Calculated properties

| compound | case | functional | remark | result |
|---|---|---|---|---|
| H out-diffusion at the N-terminated ε-TaN(10-11) surface | 1.2 H atoms/nm², from the most stable subsurface site within 2.15 Å of the surface to the most stable surface site, tunneling neglected | BEEF-vdW + harmonic transition-state theory on rescaled rev-vdW-DF2 geometries and vibrations | not checked against measurements | log10 of the rate constant in s⁻¹ (200 °C) 12.9; log10 of the rate constant in s⁻¹ (300 °C) 13.0; log10 of the rate constant in s⁻¹ (400 °C) 13.0 |
| O diffusion into the stepped Ru(10-15) surface | most weakly bound O adatom at a coverage of 4.9 atoms/nm² (5 per cell), the rest remaining adsorbed, from its most stable surface site to its most stable subsurface site within 2.15 Å of the surface | r2SCAN+rVV10 + harmonic transition-state theory on rescaled rev-vdW-DF2 geometries and vibrations | not checked against measurements | log10 of the rate constant in s⁻¹ (200 °C) -10.8; log10 of the rate constant in s⁻¹ (300 °C) -6.7; log10 of the rate constant in s⁻¹ (400 °C) -3.7 |
| porous organosilicate glass (SiCOH) with two methyl groups to three Si (modelled as Si27C18O45H54) | reaction Si-O + H2S → Si-SH + H-O of one molecule with one Si-O bond, at one 1.61 Å bond picked for a low transition state, with the attacked Si bonded to 4 O, and the leaving O to 2 Si at an angle of 146° to the bond | transition-state theory on r2SCAN+rVV10 | not checked against measurements; the glass is a bond-switching model; may be several orders of magnitude too high; rough, as the saddle's unstable mode wasn't resolved; no tunnelling or back reaction | log10 of the rate constant in s⁻¹ (once the molecule is beside the bond, 25 °C) -20.6; log10 of the rate per bond in s⁻¹ (in equilibrium with the gas at 1 bar, 25 °C) -21.3 |
| borosilicate glass with a 4:15 molar ratio of boron to silicon (model composition Si30B8O72) | reaction Si-O + H2 → Si-H + H-O of one molecule with one Si-O bond, at one 1.63 Å bond picked for a low transition state and for a low product, with the attacked Si bonded to 4 O, and the leaving O to 1 B and 1 Si at an angle of 137° to the bond | transition-state theory on r2SCAN+rVV10 | not checked against measurements; the glass is a bond-switching model; may be several orders of magnitude too high; no tunnelling or back reaction | log10 of the rate constant in s⁻¹ (once the molecule is beside the bond, 25 °C) -22.2; log10 of the rate per bond in s⁻¹ (in equilibrium with the gas at 1 bar, 25 °C) -29.9 |
| amorphous sp²-BN | reaction B-N + H2 → B-H + H-N of one molecule with one B-N bond, one bond selected for low TS and product energies, r = 1.51 Å, CN(attacked B) = 3 N, CN(leaving N) = 3 B, angles to the bond at the leaving atom 105° and 135° | transition-state theory on r2SCAN+rVV10 | not checked against measurements; the glass is a bond-switching model; may be several orders of magnitude too high; no tunnelling or back reaction | log10 of the rate constant in s⁻¹ (once the molecule is beside the bond, 25 °C) -3.5; log10 of the rate per bond in s⁻¹ (in equilibrium with the gas at 1 bar, 25 °C) -12.1 |
| diffusion of subsurface H toward the Mo(100) surface | most weakly bound H of a 15.1 atoms/nm² adlayer (12 per cell), others left on the surface, from its most stable site ≤2.15 Å deep to the most stable surface site, no tunneling | BEEF-vdW + harmonic transition-state theory on rescaled rev-vdW-DF2 geometries and vibrations | not checked against measurements | log10 of the rate constant in s⁻¹ (200 °C) 11.6; log10 of the rate constant in s⁻¹ (300 °C) 11.9; log10 of the rate constant in s⁻¹ (400 °C) 12.1 |
| amorphous phase of GeSe | reaction Ge-Ge + NH3 → Ge-NH2 + H-Ge of one molecule with one Ge-Ge bond, one typical bond, r = 2.47 Å, attacked Ge with CN_Se = 2 and CN_Ge = 2, leaving Ge with CN_Se = 2 and CN_Ge = 2, leaving-atom angles to the bond 91°/102°/151° | transition-state theory on r2SCAN+rVV10 | not checked against measurements; a learned potential made the glass; may be several orders of magnitude too high; no tunnelling or back reaction | log10 of the rate constant in s⁻¹ (once the molecule is beside the bond, 25 °C) -21.7; log10 of the rate per bond in s⁻¹ (in equilibrium with the gas at 1 bar, 25 °C) -29.6 |
| outward F diffusion at the Ni-terminated (100) surface of δ-Ni2Si | b < a < c setting, F coverage 1.9 nm⁻², lowest-energy site ≤ 2.15 Å deep → lowest-energy surface site | BEEF-vdW + harmonic transition-state theory on rescaled rev-vdW-DF2 geometries and vibrations | not checked against measurements; rough, as the saddle is mainly a motion of other atoms; the saddle leads to a state with a displaced host atom | log10 of the rate constant in s⁻¹ (200 °C) 9.5; log10 of the rate constant in s⁻¹ (300 °C) 10.1; log10 of the rate constant in s⁻¹ (400 °C) 10.5 |
| Cl in-diffusion at Si-terminated IrSi(011) | b < a < c, Cl coverage 1.3 nm⁻², from the lowest-energy adsorption site to the lowest-energy site at depth ≤ 2.15 Å | rev-vdW-DF2 + harmonic transition-state theory | not checked against measurements; a whole plane shifted sideways, so it may depend on the slab's size; the saddle leads to a state with a displaced host atom | log10 of the rate constant in s⁻¹ (200 °C) -60.0; log10 of the rate constant in s⁻¹ (300 °C) -47.4; log10 of the rate constant in s⁻¹ (400 °C) -38.6 |
| outward diffusion of O at the Pd(111) surface | the most weakly bound atom of an adsorbed layer of 5.0 O atoms/nm² (3 per cell), with the others left on the surface, from its most stable site 2.15 to 4.3 Å deep to that up to 2.15 Å deep | rev-vdW-DF2 + harmonic transition-state theory | not checked against measurements | log10 of the rate constant in s⁻¹ (200 °C) 2.5; log10 of the rate constant in s⁻¹ (300 °C) 4.3; log10 of the rate constant in s⁻¹ (400 °C) 5.6 |
| a-SiO2 (1 OH per 6 Si, Si36O75H6 supercell) | reaction Si-OH + H2S → Si-SH + H2O of one molecule with one Si-OH bond, one 1.62 Å bond screened for low product energy, nearest neighbours 4 O for the attacked Si and 1 H plus 1 Si for the leaving O, whose bond angle is 118° | transition-state theory on r2SCAN+rVV10 | not checked against measurements; the glass is a bond-switching model; may be several orders of magnitude too high; no tunnelling or back reaction | log10 of the rate constant in s⁻¹ (once the molecule is beside the bond, 25 °C) -24.1; log10 of the rate per bond in s⁻¹ (in equilibrium with the gas at 1 bar, 25 °C) -24.1 |
| inward diffusion of F at the Al-terminated NiAl(100) surface | 1.5 F atoms/nm², from its most stable site up to 2.15 Å deep to that 2.15 to 4.3 Å deep | r2SCAN+rVV10 + harmonic transition-state theory on rescaled rev-vdW-DF2 geometries and vibrations | not checked against measurements | log10 of the rate constant in s⁻¹ (200 °C) 1.7; log10 of the rate constant in s⁻¹ (300 °C) 3.6; log10 of the rate constant in s⁻¹ (400 °C) 4.9 |
| outward diffusion of C at the Al-terminated Al3Ti(110) surface | 1.4 C atoms/nm², from its most stable site 2.15 to 5 Å deep to that up to 2.15 Å deep | rev-vdW-DF2 + harmonic transition-state theory | not checked against measurements; a whole plane shifted sideways, so it may depend on the slab's size | log10 of the rate constant in s⁻¹ (200 °C) -5.9; log10 of the rate constant in s⁻¹ (300 °C) -2.5; log10 of the rate constant in s⁻¹ (400 °C) -0.2 |
| outward hopping of C at the Si termination of ZrSi2(021) | axes c < a < b, 1.6 C atoms/nm², from its most stable site 2.58 to 5.16 Å deep to that up to 2.58 Å deep | RPBE + harmonic transition-state theory on rescaled rev-vdW-DF2 geometries and vibrations | not checked against measurements | log10 of the rate constant in s⁻¹ (200 °C) 4.4; log10 of the rate constant in s⁻¹ (300 °C) 6.0; log10 of the rate constant in s⁻¹ (400 °C) 7.0 |
| inward diffusion of O at the Si/Ti-terminated TiSi(210) surface | axes b < c < a, 1.0 O atoms/nm², from its most stable site up to 2.15 Å deep to that 2.15 to 4.3 Å deep | RPBE + harmonic transition-state theory on rescaled rev-vdW-DF2 geometries and vibrations | not checked against measurements; a host atom moved far off its site | log10 of the rate constant in s⁻¹ (200 °C) 1.2; log10 of the rate constant in s⁻¹ (300 °C) 3.3; log10 of the rate constant in s⁻¹ (400 °C) 4.7 |